scandium trialuminide (space group Pm-3m), Ru on Al's site at the antiphase boundary on (111), with a shift of 1/2[1-10], relative to its site in the bulk
functional: r²SCAN (VASP)
remark: not checked against measurements
E_seg (1.1 Å from the fault midplane, coordinated by 8 Al + 4 Sc): 0.073 eV
E_seg (1.1 Å from the fault midplane, coordinated by 9 Al + 3 Sc): -0.326 eV
E_seg (3.5 Å from the fault midplane, coordinated by 4 Sc + 8 Al): 0.198 eV
E_seg (10.6 Å from the fault midplane, coordinated by 4 Sc + 8 Al): -0.001 eV

Si2N2O (space group Cmc21), N on O's site next to a vacancy of O, charge +1, Cs symmetry, local vibrational mode: the highest of 2, an asymmetric Si-N-Si stretch
functional: DFT-r2SCAN
remark: its lab check passed, but had no case like this; the structure may be metastable in r2SCAN
Δω_harm (¹⁴N → ¹⁵N at the defect N): -34.7 cm^-1

La2CuGe6 (space group Amm2), r2SCAN structure, axes b < a < c
functional: DFT-HSE06
ballistic conductance per unit area across the (001) plane: 0.180 ×10¹⁵ S/m²
ballistic conductance per unit area across the (100) plane: 0.318 ×10¹⁵ S/m²
ballistic conductance per unit area across the (010) plane: 0.343 ×10¹⁵ S/m²
ballistic conductance per unit area across the (110) plane: 0.311 ×10¹⁵ S/m²
ballistic conductance per unit area across the (101) plane: 0.315 ×10¹⁵ S/m²
ballistic conductance per unit area across the (011) plane: 0.340 ×10¹⁵ S/m²

a-InGaZnO (In:Ga:Zn = 4:2:3), O atom (bonded to 4 In; to 3 In without the defect; 3.28 Å from the defect) at an O vacancy (charge 0; the missing O was bonded to 3 In; nearest metals In at 1.6 Å, In at 2.0 Å, In at 2.2 Å, Ga at 3.0 Å and Zn at 3.2 Å)
functional: LAK on r²SCAN geometries
remark: such values missed their lab check; a learned potential made the glass
¹⁷O C_Q: 2.08 MHz

gallium arsenide (space group F-43m), in tension along [210], other stresses relaxed
functional: DFT-r2SCAN
elastic strain energy per atom under a tensile strain of 30%: 409.6 meV/atom

hydroxylated monoclinic HfO2(001) with 7.6 bridging OH/nm², reaction O-H* + Sn(NMe2)4 → O-Sn(NMe2)3* + HNMe2 (first ligand exchange), 1.06 nm² cell
functional: ωB97M-V//r²SCAN+rVV10
remark: not checked against measurements
E_ads before reaction (negative = bound): -2.09 eV
reaction energy from separated reactants to separated products: -1.66 eV
overall reaction energy at the best site found, separated reactants to separated products: -2.35 eV
reaction energy excluding product desorption (separated reactants to adsorbed products): -2.26 eV
desorption energy of the gaseous product: 0.59 eV

GaN (space group P63mc), P on N's site at the threading screw (c-type) dislocation, Burgers vector [0001], line along [0001], lowest core structure found, one defect per 10.4 Å of line
functional: HSE06 on r²SCAN geometries
remark: the same calculation in r2SCAN missed its lab check in Si; the core shifts or is rebuilt, so it depends on the defects' spacing
E_b to the dislocation (E_b > 0 attractive), E_F − E_VBM = 1.36 eV: 4.01 eV
E_b to the dislocation (E_b > 0 attractive), E_F − E_VBM = 3.07 eV: 3.11 eV

acid dissociation [MoO2(H2O)4]²⁺ ⇌ [MoO2(OH)(H2O)3]⁺ + H⁺ in water
functional: DLPNO-CCSD(T)/CBS//B3LYP-D4 plus ωB97M-V/SMD solvation with no outer waters and a literature proton hydration energy
remark: the same calculation in ωB97M-V/SMD missed its lab check; the method's mean absolute error on like measurements is 4.4 log units
−log K_a at 25 °C: -10.3

the reaction HCOOH* → COOH* + H* on Rh(111) precovered with 6.0 Cl per nm², 1.01 nm² cell
functional: RPBE//rev-vdW-DF2
reverse activation barrier from the separately adsorbed products: 0.79 eV

beta-gallium oxide, Ga_i defect, net spin 0 μB at charge +3 and 1 μB at charge +2
functional: DD-r²SCAN
remark: one charge is never the lowest (negative U); the host also self-traps holes; from an extrapolated curve; such barriers missed their lab check, and real ones can be far lower
Marcus barrier for valence-band hole capture by the +2 charge state: 1.20 eV

low-cristobalite SiO2 (101) facet terminated by single silanols at 4.9/nm², C atom (in C12H15HfO; bonded to 3 C and Hf; one of 2 alike) of the adsorbed product of the step O-Hf(MeCp)2(OMe)* + H2O + H2O → O-Hf(MeCp)2(OH)* + MeOH + H2O (earlier: Hf(MeCp)2Me(OMe) binds at O-H and loses Me as CH4), coverage 0.61 per nm²
functional: HSE06 ΔSCF on r²SCAN+rVV10 geometries
remark: its lab check passed, but had no case like this; the product may have lower forms
C 1s binding energy (referenced to the vacuum level of the adsorbate-free surface, calibrated to one measured line): 290.61 eV

reaction Co(iPr-dad)2(g) + Al(CH3)3(g) → CoAl(s) + 5 CH3CCH(g) + 4 HCN(g) + 17/2 H2(g), iPr-dad: 1,4-diisopropyl-1,4-diazabutadiene
functional: RPBE//rev-vdW-DF2
remark: this method missed its lab check, putting depositions too far uphill
electronic energy of reaction: 14.80 eV
free energy change of the reaction at 200 °C, 1 bar of each gas: 1.67 eV
free energy change of the reaction at 300 °C, 1 bar of each gas: -0.57 eV
free energy change of the reaction at 400 °C, 1 bar of each gas: -2.82 eV

Si28B6P4O75 glass (a borophosphosilicate with Si, B and P in the atomic proportions 14:3:2), one triplet O2 molecule, at one cell's lowest site, centred 2.84 Å from the nearest atom of the undisturbed glass, closest contact O to O 2.89 Å
functional: r²SCAN+rVV10
remark: not checked against measurements; the glass is a bond-switching model; the search can miss sites where the gas takes an electron or reacts
binding energy of the dissolved species in the host (free gas as zero, negative if bound): -0.30 eV
zero-point energy (ZPE) contribution to the energy of solution: 0.03 eV

the gas-phase protolysis RhCl(CO)2 + (CH3)2NNH2 → Rh(CH3N(CH3)NH)(CO)2 + HCl
functional: ωB97M-V//ωB97X-D3(BJ)
remark: this method missed its lab check on activation energies; the saddle lies below the separated products
enthalpy barrier at 298 K with respect to the free reactants on the singlet potential energy surface: -48.6 kJ/mol

RuCl4 adsorbate on Ru/Si-terminated RuSi(110) in the CsCl structure
functional: rev-vdW-DF2
adsorption zero-point energy difference, adsorbed minus free state: 0.04 eV
sum of net atomic Bader charges over the adsorbate: -1.38 e
work function shift on adsorption at 1 adsorbate per 0.97 nm²: 0.33 eV
highest unscaled harmonic adsorbate frequency ω_max: 302 cm^-1

a-InGaZnO (In:Ga:Zn = 3:1:2), O atom (bonded to 3 In and 1 Zn; 2.89 Å from the defect) at an O vacancy holding one H (charge +1; as H on metal; the missing O was bonded to 3 In and 1 Zn; nearest metals Zn at 1.8 Å, In at 2.1 Å, In at 2.5 Å, In at 2.6 Å and Zn at 3.6 Å)
functional: DFT-r2SCAN
remark: such values missed their lab check; a learned potential made the glass; the sign means little, as η is near 1
¹⁷O C_Q: 2.62 MHz
asymmetry parameter of the nuclear quadrupole interaction: 0.97